Crystal	Symmetry	Case	Functional	Remark	Result	lab value
Cu3Au-type VPt3	-	Ti replacing vanadium, on 1 of 8 sublattice sites	PBEsol+DMFT	-	maximum long-time d-shell magnetic moment in the paramagnetic phase 1.347 Bohr magnetons; largest equal-time local magnetic moment of any d shell 2.201 Bohr magnetons	-
orthorhombic zirconium tantalum nitride ZrTaN3	#62	Ru replacing Ta, on 1 of 8 sublattice sites	PBEsol	-	energy of substitution 5.0 eV	-
monoclinic TaNbVWTe8	#8	-	r2SCAN+rVV10	-	V/N 27 Å³ per atom	-
orthorhombic yttrium copper tin sulfide YCuSnS3	#40	Zn replacing Cu, on 1 of 6 sublattice sites	optB88-vdW	-	computed largest gap near EF 1.436 eV; computed ε(lowest unoccupied) − ε(highest occupied) 0.000 eV	-
orthorhombic intermetallic Fe4Co3NiPt4	#44	-	r2SCAN	-	V/N 13 Å³ per atom	-
cubic intermetallic MnIrCoAl	#216	(110) slab, thickness t = 8.3 Å	PBEsol+DMFT	-	maximum long-time d-shell magnetic moment in the paramagnetic phase 3.719 Bohr magnetons; largest equal-time local magnetic moment of any d shell 3.857 Bohr magnetons	-
Y2Ni4GaGe3	P-4m2	-	r2SCAN+rVV10	-	V/N 16 Å³ per atom	-
orthorhombic calcium tin oxide Ca2SnO4	#55	Pt replacing Sn, on 1 of 4 sublattice sites	LDA	-	computed largest gap near EF 1.731 eV; computed ε(lowest unoccupied) − ε(highest occupied) 1.731 eV	undoped Ca2SnO4 (Pbam): band gap = 5.05 eV
tetragonal intermetallic La2InGa	#123	(110) slab, thickness t = 5.4 Å	PBEsol	-	surface energy 0.9 J/m²	-
rhombohedral intermetallic Mg2AuZn3	#166	-	HSE06	-	average DOS within approximately ±0.4 eV of the Fermi level 0.213 states/eV per atom	-
Mn2Co3Al	Cmmm	(100) surface, 7.9 Å film	LDA	-	work function 4.9 eV	-
monoclinic SrCaGe2N2	#11	-	PBEsol	-	V/N 17 Å³ per atom	-
rhombohedral Ga4Al3P2As5	#160	In replacing Ga (site 3 of 4), on 1 of 12 sublattice sites	r2SCAN	-	a 3.984 Å; c-axis lattice parameter 68.30 Å; average of the 4 shortest interatomic distances from the doping site 2.586 Å; lattice volume change on a per-atom basis 1.149 %	-
trigonal RbLiGeF6	#149	(11-20) slab, thickness t = 7.8 Å	LDA	-	computed band gap Eg 2.5 eV	-
monoclinic uranium chromium oxide UCrO4	#14	-	PBEsol+U	-	maximum local spin moment 2.706 Bohr magnetons	-
tetragonal intermetallic Hf2Ir	#140	Ag replacing Ir, doped with 12.5% silver	LAK	-	average DOS within approximately ±0.4 eV of the Fermi level 0.869 states/eV per atom	-
tetragonal rubidium gadolinium telluride RbGdTe4	#125	(100) slab, thickness t = 6.8 Å	PBEsol	-	maximum local spin moment 6.968 Bohr magnetons	-
orthorhombic hafnium titanium germanide HfTiGe	#69	-	PET-OMat-S (machine-learned potential)	-	V/N 18 Å³ per atom	-
orthorhombic molybdenum cobalt germanide MoCoGe4	#26	neutral Mo vacancy, 24 atoms per supercell	PBEsol	-	average DOS within approximately ±0.4 eV of the Fermi level 0.453 states/eV per atom	-
HfTa2Al2	-	(100) film, about 11 Å thick (on the ordered crystal's own axes), with Mg for the outermost Al	mBEEF	-	average DOS within approximately ±0.2 eV of the Fermi level 1.045 states/eV per atom	-
Zr10FeSb5	C2	neutral Zr vacancy (15-fold site), 32-atom cell	HSE06	-	average DOS within approximately ±0.4 eV of the Fermi level 0.601 states/eV per atom; spin polarization near the Fermi level -0.49 %; total magnetic moment per cell 4.937 Bohr magnetons; maximum local spin moment 3.272 Bohr magnetons	-
orthorhombic intermetallic Ba4PdAg3	#25	In replacing Pd, on 1 of 4 sublattice sites	r2SCAN+D3(BJ)-ATM	-	energy of substitution 0.2 eV	-
Ga4Al4Te3Se5	P3m1	P substituting for Se (site 2 of 5), 1 in 20	r2SCAN+D4	doubtful: the moment doesn't fit the electron count, so bands are partly filled on this k-mesh	total magnetic moment per cell 0.778 Bohr magnetons; maximum local spin moment 0.158 Bohr magnetons	-
hexagonal intermetallic MgGa	#187	Ge replacing Ga, on 1 of 18 sublattice sites	LDA	doubtful	average DOS within approximately ±0.4 eV of the Fermi level 0.343 states/eV per atom	-
Ag4Zn	C2/m	In substituting for Zn, 1 in 7	r2SCAN+SOC	doubtful: it includes the strain energy of another functional's geometry	energy of substitution 0.0 eV	-
monoclinic La3Pt3InGaSn	#6	-	r2SCAN+SOC	-	average DOS within approximately ±0.4 eV of the Fermi level 0.530 states/eV per atom; mixing enthalpy with respect to Amm2 La3Pt3InSn2 and Amm2 La3Pt3InGa2 1.130 meV per atom	-
trigonal indium gallium sulfide InGa5S6	#156	Cd replacing In, on 1 of 4 sublattice sites	LDA	doubtful: it includes the strain energy of another functional's geometry	energy of substitution 1.2 eV	-
cubic copper zinc oxide Cu2ZnO4	#227	-	r2SCAN	-	V/N 10 Å³ per atom	-
rhombohedral Ca3GeN3	#148	-	HSE06	-	computed largest gap near EF 1.264 eV; computed ε(lowest unoccupied) − ε(highest occupied) 1.264 eV	-
triclinic Mn2CuAs2O8	#2	-	HSE12	-	computed band gap Eg 3.4 eV	-
Sr2Sb2O7	Cmcm	-	r2SCAN	-	a 3.953 Å; b-axis length 27.45 Å; c-axis lattice parameter 5.689 Å; density 5.711 g/cc; ⟨dNN⟩ 2.048 Å; average distance from Sr to its 6 nearest neighbors 2.580 Å	-
Al3N2As	P3m1	neutral As vacancy (site 2 of 2), 48-atom cell, from the pure elements	PET-MAD-S 1.6 (machine-learned potential)	-	E_f -0.1 eV	-